* Sn₂Si₄C₅Ge in Pm, +0.5% uniaxial strain along [100]: DFT (PBE) lattice parameter a 5.936 Å, cell length b 3.324 Å, unit-cell parameter c 8.461 Å, crystallographic density D_x 4.799 g/cm³, mean nearest-neighbour (NN) spacing 1.977 Å, shortest center-to-vertex distance in the C coordination polyhedron 1.882 Å
* cadmium cobalt oxide (CdCo₂O₃) in C2/m: PET-OMat-S (machine-learned potential) (remark: doubtful) shear modulus (VRH average) 56.97 GPa, E_VRH 151.2 GPa, Hill-averaged Poisson ratio 0.327, longitudinal sound velocity v_l (polycrystalline) 5.645 km s⁻¹, transverse sound velocity v_t of the polycrystalline aggregate 2.861 km s⁻¹, θ_D from elastic constants 428.5 K
* Ga3As2Sb in I-4m2: r2SCAN meta-GGA (remark: doubtful: it includes the strain energy of another functional's geometry) E_f -0.34 eV/atom
* Li₅NCl₂ in R3̄m, -0.75% uniaxial strain along [1-100]: optB88-vdW volume 13.9 A^3/atom
* Ba-Ga-Al compound BaGa₂Al₂ in Imm2: DFT (PBE) E_f -0.36 eV/atom
* Sc₃BTl in Pm3̄m: DFT (PBEsol) density of states N(E) averaged over approximately E_F ± 0.2 eV 0.906 states/eV per atom
* HfMoS4 in P-6m2, -1.5% biaxial strain in the (0001) plane: MS2 (remark: doubtful) density of states N(E) averaged over approximately E_F ± 0.2 eV 0.102 states/eV per atom
* scandium indium nitride (ScInN₂) in R3̄m, +0.5% biaxial strain in the (0001) plane: DFT (PBE) volume 12.4 A^3/atom
* potassium fluoride (KF) in Fm3̄m: GW (G0W0 from PBE) theoretical energy gap 9.51 eV [measured: band gap = 10.8 eV]
* calcium bismuth niobium oxide (Ca₂BiNbO₆) in Amm2: DFT (PBE) (remark: doubtful) harmonic mean of the directional hole effective masses 2.022 m_e
* HgZnGaAs2 in P2/m: PET-MAD-S 1.6 (machine-learned potential) (remark: without LO-TO splitting) highest optical phonon frequency at Γ 187 cm⁻¹
* W₃S₅Se, 2D slab: GFN1-xTB (tight binding) harmonic mean of the directional hole effective masses 0.704 m_e
* 3C-AlN: DFT (PBEsol) bulk elastic modulus 200 GPa [measured: AlN (wurtzite, P63mc): bulk modulus = 210.4 GPa (derived from measured elastic constants)]
* Ni-Cu-Sn compound Ni₃Cu₃Sn₂ in Pmm2, -0.5% biaxial strain in the (001) plane: MACE-MPA-0 (machine-learned potential) elastic strain energy 0.408 meV per atom, average in-plane stress (σ_xx + σ_yy)/2 (tensile > 0) -0.967 GPa
* lanthanum yttrium nitride (LaYN₂) in R3̄m: HSE06@PBE theoretical energy gap 1.08 eV
* Sn₂GeSi in Pm, -3% uniaxial strain along [001], other dimensions held: DFT (PBE) elastic strain energy 9.583 meV per atom, uniaxial normal stress (compression negative) -3.469 GPa
* Cu-Au compound CuAu₃ in Pm3̄m: EAM (force field) lowest zone-centre optic mode frequency (negative when imaginary) 83.38 cm⁻¹
* HTaO₃ in R3̄c: HSE06 hybrid DFT theoretical energy gap 3.93 eV [measured: HTaO3 (phase not stated): optical gap = 4.7 eV (powder, described as N-doped, UV-vis diffuse reflectance)]
* Mg2Cu in Fddd, -2% uniaxial strain along [010]: r2SCAN meta-GGA lattice parameter a 5.255 Å, cell length b 8.770 Å, unit-cell parameter c 18.23 Å, crystallographic density D_x 3.547 g/cm³, mean nearest-neighbour (NN) spacing 2.640 Å, shortest center-to-vertex distance in the Mg coordination polyhedron 2.660 Å [measured: Mg2Cu (Fddd): a = 5.29, c = 18.33 Å (on the paper's own axes)]
* Ni-Al-Pb compound Ni₇Al₂Pb₂ in P6̄m2: AM05 theoretical energy gap 0.00 eV
* Zn₂STe in R3m: r2SCAN meta-GGA (remark: without LO-TO splitting) highest optical phonon frequency at Γ 299 cm⁻¹
* Pt-Ni-Ga compound PtNi₃Ga₄ in Cmmm: LAK density of states N(E) averaged over approximately E_F ± 0.2 eV 0.395 states/eV per atom
* Hg₂TeO₃ in Pma2: PBE+D4 (remark: doubtful: it includes the strain energy of another functional's geometry) E_f -0.50 eV/atom
* InAlO3 in R3c, +3% biaxial strain in the (0001) plane: DFT (PBE) volume 11.0 A^3/atom
* strontium niobium ruthenium silicide (SrNbRu₂Si₂) in P4mm: DFT (PBE) crystallographic density D_x 6.046 g/cm³, mean nearest-neighbour (NN) spacing 2.597 Å, lattice parameter a 4.092 Å, unit-cell parameter c 7.197 Å, average nearest-neighbor distance at the 9-coordinate Nb site 2.810 Å
* YNbSi4 in I4/mmm: AM05 density of states N(E) averaged over approximately E_F ± 0.2 eV 0.571 states/eV per atom
* titanium tantalum silicide (Ti₃TaSi₄) in Pmmm: DFT (PBE) density of states N(E) averaged over approximately E_F ± 0.2 eV 0.612 states/eV per atom
* tin zinc oxide (SnZnO₂) in Pmma: rVV10 lattice parameter a 5.577 Å, cell length b 5.593 Å, unit-cell parameter c 4.682 Å, crystallographic density D_x 4.914 g/cm³, mean nearest-neighbour (NN) spacing 2.088 Å
* vanadium molybdenum nitride (VMo₃N₄) in P3̄m1: DFT-LDA (remark: doubtful: it includes the strain energy of another functional's geometry) E_f -0.99 eV/atom
* niobium nitride (NbN) in F4̄3m, on the lattice of HfN: optB88-vdW density of states N(E) averaged over approximately E_F ± 0.2 eV 0.795 states/eV per atom
* titanium chromium sulfide (TiCrS₂) in P3̄m1: MACE-MPA-0 (machine-learned potential) E_f -0.96 eV/atom
* MgCd2ZnSe4 in I-4, +2.4% biaxial strain in the (001) plane, other dimensions held: DFT (PBE) mean nearest-neighbour (NN) spacing 2.595 Å, shortest center-to-vertex distance in the Mg coordination polyhedron 2.634 Å, maximum first-shell Mg–neighbour separation r_max 2.634 Å